With HSE06 ΔSCF on r²SCAN geometries, we obtain for the (Y_Hf–v_O) defect complex in HfZrO4 [Pc] (polar orthorhombic phase, Hf and Zr in alternate (001) planes, charge +1, on the O site with 2 Hf at 2.04 to 2.13 Å and 1 Zr at 2.17 Å, atom: O with 2 Zr at 2.12 to 2.24 Å, 1 Hf at 2.17 Å and 1 Y at 2.27 Å, 2.3 Å from the defect) (remark: such values missed their lab check) an O 1s binding energy shift with respect to the corresponding site in the pristine bulk of -0.16 eV and a ΔEB(O 1s) relative to the perfect-crystal O site average of 0.08 eV.
With r²SCAN ΔSCF, we obtain for an O atom (of a hydroxyl; neighbours Ga at 1.93 Å (which has 5 O), Zn at 2.12 Å (5 O), In at 2.27 Å (5 O); H at 1.017 Å; 1.02 Å from the defect) at an O vacancy holding two H (charge +2; as one H on metal and a hydroxyl; the missing O was bonded to 2 In, 1 Ga and 1 Zn; nearest metals Zn at 1.9 Å, In at 2.2 Å, Ga at 2.4 Å, In at 2.6 Å and Zn at 3.2 Å) in amorphous In-Ga-Zn oxide (In:Ga:Zn = 2:1:2) (remark: a learned potential made the glass; without the cell's charged background, about 0.2 eV higher per unit of positive charge) an O 1s core-level binding energy shift relative to the O average in the defect-free film of 1.74 eV.
With HSE06 ΔSCF on r²SCAN geometries, we obtain for a random atom in low-density a-InGaZnO4 model with ρ = 5.24 g·cm⁻³ (defect-free) (remark: not checked against measurements; a learned potential made the glass) an O 1s ⟨ΔEb⟩ over 64 sites (zero at the mean O binding energy of the film without defects) of 0.03 eV, an Eb(O 1s, lowest of 64 sites) − Eb(O 1s, defect-free film mean) of -0.81 eV, an O 1s BE shift vs. the defect-free film's O mean (highest of 64 sites) of 0.85 eV, a site-to-site variation (1σ) in the O 1s core-level shift across 64 sites of 0.42 eV, an O 1s core-level binding energy shift relative to the O average in the defect-free film, averaged over the 6 sites bonded to 2 Ga and 1 Zn of 0.19 eV and an average O 1s binding energy shift of the 3 O atoms coordinated by 3 Ga, with respect to the O average in the defect-free film of 0.60 eV.
Calculations on an O atom (bonded to 2 Si at 1.63 to 1.64 Å with an angle of 145°; 4.1 Å from the defect's centre; 0.1 Å into the Si from the interface) at a Si dangling bond (backed by three Si) (charge +1; 1.0 Å into the Si from the interface) in a stack of (001)Si/HfSiO4 structure with r²SCAN ΔSCF on HSE06 geometries (remark: atoms' shifts narrowly missed their lab check; one small model of the interface; a final state kept from drawing electrons into an empty level; includes this model's interface dipole) yield an O 1s core-level shift with respect to the mean binding energy in the interior of a-HfSiO4 without the defect of 0.02 eV.